| compound | space group | system | functional | remark | formation energy [eV] |
|---|---|---|---|---|---|
| lanthanum copper oxyselenide (LaCuOSe) | P4/nmm, #129 | neutral lanthanum vacancy (V_La), 32 atoms per supercell, pure elements as reference | MACE-MPA-0 (machine-learned potential) | - | 7.8 |
| MnGa4 | Im-3m, #229 | neutral manganese self-interstitial (Mn_i), in the manganese-rich limit, using a cell of 30 atoms | MACE-MPA-0 (machine-learned potential) | - | 0.3 |
| SnSi4C5 | P3m1, #156 | neutral hydrogen at an interstitial site (H_i), 40 atoms per supercell, pure elements as reference | PBEsol+D3(BJ) | doubtful: it includes the strain energy of another functional's geometry | 1.6 |
| HfSSe | P3m1 | neutral S-on-Se antisite, under +1% of biaxial strain in the (0001) plane, 27-atom cell, from the pure elements | PET-MAD-S 1.6+D3(BJ) (machine-learned potential) | - | -0.5 |
| Ga2AlSb3 | Pm, #6 | neutral aluminum vacancy (V_Al) (site 2 of 2), 24 atoms per supercell, pure elements as reference | DFT-LDA | doubtful: it includes the strain energy of another functional's geometry | 2.4 |
| GeSi2C2Sn | Cm, #8 | neutral germanium vacancy (V_Ge), 36 atoms per supercell, pure elements as reference | LAK | doubtful: it includes the strain energy of another functional's geometry | 1.0 |
| SnGeSi10 | Cm, #8 | neutral silicon vacancy (V_Si) (site 2 of 10), 36 atoms per supercell, pure elements as reference | vdW-DF-cx | doubtful: it includes the strain energy of another functional's geometry | 1.2 |
| alpha-alumina | R-3c, #167 | neutral oxygen self-interstitial (O_i), in the oxygen-rich limit, using a cell of 40 atoms | LAK | doubtful: it includes the strain energy of another functional's geometry | 4.0 |
| Hf2NbMoN4 | P-6m2, #187 | neutral molybdenum vacancy (V_Mo), 32 atoms per supercell, pure elements as reference | GGA-PBEsol | - | 0.5 |
| Ti3CoNi4Si4 | Pm, #6 | neutral nickel vacancy (V_Ni) (site 2 of 4), 24 atoms per supercell, pure elements as reference | GGA-PBEsol | - | 2.4 |
| CdHgZn2S4 | P3m1, #156 | neutral sulfur vacancy (V_S) (next to 4 Zn), 32 atoms per supercell, pure elements as reference | PET-OMat-S (machine-learned potential) | - | 3.4 |
| Ge3SiO8 | Immm | neutral O vacancy (site 1 of 3), 36-atom cell, from the pure elements | r2SCAN meta-GGA | - | 5.2 |